According to transition-state theory on r²SCAN+rVV10, the reaction Mo(C6H6)2 → Mo(C6H6)* + C6H6 on amorphous MoO3, OH coverage 4.1 nm⁻² (native MoOx model) (1.46 nm² cell, gas at 10 Pa) (remark: this method missed its lab check on sticking probabilities; a higher saddle may lie on the way; a lower path may exist; from a constrained structure, not a true saddle; its electronic state is in doubt; one patch of a glass that a learned potential made; other bonds change too; the path was followed in a higher electronic state; with estimated vibrations) has a log10 of the attempt frequency for reaction from the adsorbed state in s⁻¹ at 250 °C of 15.0 and a log10 of the first-order rate constant for reaction of the adsorbed species, in s⁻¹, at 250 °C of 3.1.
According to transition-state theory on r²SCAN+rVV10, the reaction O-H* + HfCl4 → O-HfCl3* + HCl at a full inhibitor layer of phenylphosphonic acid (bound by PhPO3H2 + OH* → PC6H6O3* + H2O; 3.4 per nm²) on a-SiO2 (4.1 OH/nm²) (1.45 nm² cell, gas at 10 Pa) (remark: not checked against measurements; a surface atom is drawn up, over an unknown barrier; from a constrained structure, not a true saddle; one patch of a glass that a learned potential made; the slab has a lower form; the top is only an upper limit; the top may be a constrained point on the way into the layer; with estimated vibrations) has a log10 of the attempt frequency for reaction from the adsorbed state in s⁻¹ at 250 °C of 13.1.
According to transition-state theory on r²SCAN+rVV10, the reaction O-H* + Hf(NMe2)4 → O-Hf(NMe2)3* + HNMe2 (Hf(NMe2)4 = tetrakis(dimethylamido)hafnium) at a full inhibitor layer of butyltrihydroxysilane (bound by Si(nBu)(OH)3 + OH* → SiC4H11O3* + H2O; 4.2 per nm²), less one molecule per cell, on a-HfO2 (6.7 OH/nm²) (1.19 nm² cell, gas at 10 Pa) (remark: not checked against measurements; one patch of a glass that a learned potential made; the inhibitors move aside, over an unknown barrier; the reference layer relaxed to a lower form; with estimated vibrations) has a log10 of the attempt frequency for reaction from the adsorbed state in s⁻¹ at 250 °C of 9.9 and a log10 of the first-order rate constant for reaction of the adsorbed species, in s⁻¹, at 250 °C of -18.6.
According to transition-state theory on r²SCAN+rVV10, the reaction Mo(CO)6 → MoC6O6* (in which its C bonds to the surface's N) on pristine TiN(100) (1.16 nm² cell, gas at 10 Pa) (remark: this method missed its lab check on sticking probabilities; with estimated vibrations) has a log10 of the attempt frequency for reaction from the adsorbed state in s⁻¹ at 250 °C of 13.0 and a log10 of the first-order rate constant for reaction of the adsorbed species, in s⁻¹, at 250 °C of 5.6.
At the transition-state theory on r²SCAN+rVV10 level, the reaction MoCl5 → MoCl4* + Cl* at a full inhibitor layer of butanethiol (bound by BuSH → C4H9S* + ½ H2; 6.1 per nm²) on W(110) (clean surface) (1.48 nm² cell, gas at 10 Pa) (remark: not checked against measurements; each molecule is taken to wait as the bound ion; from a constrained structure, not a true saddle; the adsorbed precursor is ionized, so this holds only at about one per cell; the inhibitors move aside, over an unknown barrier; the top may be a constrained point on the way into the layer; with estimated vibrations) shows a log10 of the attempt frequency for reaction from the adsorbed state in s⁻¹ at 400 °C of 12.2 and a log10 of the first-order rate constant for reaction of the adsorbed species, in s⁻¹, at 400 °C of -13.4.
At the transition-state theory on r²SCAN+rVV10 level, the reaction [C4H9S]* + CoCp2 → C5H5* + [C4H9S]Co(C5H5) (CoCp2 = bis(cyclopentadienyl)cobalt) at a full inhibitor layer of butanethiol (bound by BuSH → C4H9S* + ½ H2; 5.7 per nm²) on Ru(0001) (clean surface) (1.57 nm² cell, gas at 10 Pa) (remark: not checked against measurements; from a constrained structure, not a true saddle; with estimated vibrations) shows a log10 of the attempt frequency for reaction from the adsorbed state in s⁻¹ at 250 °C of 11.7 and a log10 of the first-order rate constant for reaction of the adsorbed species, in s⁻¹, at 250 °C of -41.5.
According to transition-state theory on r²SCAN+rVV10, the reaction [CH3S]* + Ru(tmm)(CO)3 → [CH3S]Ru(tmm)(CO)2* + CO (Ru(tmm)(CO)3 = tricarbonyl(trimethylenemethane)ruthenium) at a full inhibitor layer of methanethiol (bound by MeSH → CH3S* + ½ H2; 6.1 per nm²), less one molecule per cell, on Cu(111) (clean surface) (1.48 nm² cell, gas at 10 Pa) (remark: not checked against measurements; an unconfirmed saddle; with estimated vibrations) has a log10 of the attempt frequency for reaction from the adsorbed state in s⁻¹ at 250 °C of 12.6, a log10 of the first-order rate constant for reaction of the adsorbed species, in s⁻¹, at 250 °C of -2.6 and a decadic logarithm of the reaction probability per incident molecule at 250 °C of -13.4.
According to transition-state theory on r²SCAN+rVV10, the reaction Ru(chd)(CO)2* + H2 → Ru(chd)(CO)(H2)* + CO on amorphous Ta2O5 with 4.7 OH per nm² on which Ru(chd)(CO)3 has adsorbed as Ru(chd)(CO)2* with release of CO (1.27 nm² cell, gas at 10 Pa) (remark: not checked against measurements; one patch of a glass that a learned potential made; the ligand could probably leave far faster unaided; the precursor's own reaction is doubtful; the slab has a lower form; with estimated vibrations) has a log10 of the attempt frequency for reaction from the adsorbed state in s⁻¹ at 250 °C of 11.5 and a log10 of the first-order rate constant for reaction of the adsorbed species, in s⁻¹, at 250 °C of -5.6.
At the transition-state theory on r²SCAN+rVV10 level, the reaction MoCl5 → MoCl4* + Cl* at a full inhibitor layer of butylphosphonic acid (bound by BuPO3H2 → PC4H10O3* + ½ H2; 5.2 per nm²) on uncovered cubic TaN(100) in a distorted form (1.54 nm² cell, gas at 10 Pa) (remark: not checked against measurements; a structure isn't fully relaxed; each molecule is taken to wait as the bound ion; from a constrained structure, not a true saddle; its electronic state is in doubt; the adsorbed precursor is ionized, so this holds only at about one per cell; the ideal slab's distortion is peculiar to this cell; with estimated vibrations) shows a log10 of the attempt frequency for reaction from the adsorbed state in s⁻¹ at 400 °C of 10.4 and a log10 of the first-order rate constant for reaction of the adsorbed species, in s⁻¹, at 400 °C of -30.1.
At the transition-state theory on r²SCAN+rVV10 level, the reaction [C5H14NSi]* + Ta(NtBu)(NMe2)3 → NMe2* + [C5H14NSi]Ta(NtBu)(NMe2)2* (Ta(NtBu)(NMe2)3 = (tert-butylimido)tris(dimethylamido)tantalum) at a full inhibitor layer of (dimethylamino)trimethylsilane (bound by SiMe3(NMe2) → SiC5H14N* + ½ H2; 2.0 per nm²) on Mo(110) (clean surface) (1.54 nm² cell, gas at 10 Pa) (remark: not checked against measurements; an unconfirmed saddle; with estimated vibrations) shows a log10 of the attempt frequency for reaction from the adsorbed state in s⁻¹ at 250 °C of 9.7 and a log10 of the first-order rate constant for reaction of the adsorbed species, in s⁻¹, at 250 °C of -10.0.